crystal; case; functional; remark; energy change on reactant adsorption (adsorbed minus separated) [eV]; E(separated products) − E(separated reactants) [eV]; reaction energy at the best site found, after byproduct desorption and relative to the separated reactants [eV]; energy change on going from infinitely separated reactants to surface-bound products, before any desorb [eV]; desorption energy of the gas-phase product [eV]
(101) surface of α-cristobalite SiO2 with 4.9 Q³ silanols per nm²; reaction O-H* + AsCl3 → O-AsCl2* + HCl (first ligand exchange), 1.63 nm² supercell; RPBE//r²SCAN+rVV10; not checked against measurements; 0.14; 0.45; 0.39; 0.63; -0.18